ZnPd$_7$ (I4/mmm) by r²SCAN (remark: metallic, and in good metals electrons carry most of the heat) -> bulk over shear modulus 3.66, longitudinal sound speed 4.62 km/s, transverse sound speed 2.07 km/s, mean sound speed 2.33 km/s, Debye temperature 283 K, minimum lattice thermal conductivity 0.81 W/(m K)